Calculated properties

Sb2Se3, sheet by DFT (LDA) -> theoretical lowest direct bandgap 0.860 eV
ZnTe (F-43m), +3% biaxial strain in the (001) plane by DFT (r2SCAN) -> theoretical lowest direct bandgap 1.503 eV [measured: unstrained ZnTe (F-43m): band gap = 2.26 eV (bulk)]